RPBE//rev-vdW-DF2 run on Mo(NH)(PF3)4 adsorbed on Mo/N-terminated β-Mo2N(001) (remark: the same calculation in rev-vdW-DF2 missed its lab check; some starts fell apart, so it may be short-lived) finished: ΔE_form, energy zero set by solid Mo and HF, PH3, NH3 and H2 gases = -5.21 eV
r2SCAN+rVV10//rev-vdW-DF2 run on CCHCHC adsorbed on Al-terminated γ-TiAl(110) (remark: the same calculation in rev-vdW-DF2 missed its lab check; the slab's lower magnetic state isn't used) finished: formation energy referenced to gas-phase CH4 and H2 = 4.58 eV
HSE06 (relaxed in HSE06) run on substitutional Cl on the O site in amorphous Ga-Zn-O (Ga:Zn = 1:2), O site, d(O–Ga) = 1.83, 1.85 Å and d(O–Zn) = 1.99 Å in the pristine structure, E_F = E_CBM, chemical potentials from ½Cl2 and ½O2 (remark: a learned potential made the glass; not checked against measurements; one site in one model; includes a lasting rearrangement of the glass) finished: defect formation energy, q = +1 = 2.29 eV, defect formation energy, q = -1 = 3.66 eV
optB88-vdW//rev-vdW-DF2 run on SiHOCH(CH3)2/TiSi2(021) adsorption system (C49 phase, Si outermost layer, axes ordered a < c < b) (remark: the same calculation in rev-vdW-DF2 missed its lab check; the surface itself rearranges) finished: energy of formation from CH4(g), H2O(g), SiH4(g) and H2(g) = 0.55 eV
r2SCAN+rVV10//rev-vdW-DF2 run on Al(CH3CH(CH2)CH3)Cp adsorbed on Al/Ni-terminated NiAl(110) (remark: the same calculation in rev-vdW-DF2 missed its lab check) finished: formation energy relative to Al(s), CH4(g) and H2(g) = 7.94 eV
HSE06 run on one added water molecule (whole or as two hydroxyls) in amorphous In-Zn oxide (In:Zn = 1:5), at a site beside a void where it rests at charge 0 as two hydroxyls, with O bonded to Zn at 2.03 Å, Zn at 2.07 Å, In at 2.19 Å, and O bonded to Zn at 1.96 Å, Zn at 1.96 Å, Fermi level at the conduction band minimum, against water vapour (remark: a learned potential made the glass; not checked against measurements, and a related check on crystals missed; without dispersion; one site in one model) finished: defect formation energy, q = 0 = -1.06 eV
DD-PBE0 run on amorphous indium zinc oxide (In:Zn = 1:1 in atomic ratio) with interstitial oxygen, at a site where it rests at charge 0 as a peroxide ion, with O bonded to Zn at 1.97 Å, In at 2.33 Å, In at 2.40 Å, and O bonded to In at 2.17 Å, Zn at 2.35 Å, In at 2.38 Å, Fermi level at the conduction band minimum, against ½O2 (remark: a learned potential made the glass; not checked against measurements, and a related check on crystals missed; one site in one model) finished: defect formation energy, q = 0 = 0.83 eV, defect formation energy, q = -2 = -0.67 eV
rev-vdW-DF2 run on MoO(OH) on Si-terminated Mo5Si3(110) (remark: this method missed its lab check) finished: formation energy relative to Mo(s), H2O(g) and H2(g) = -0.98 eV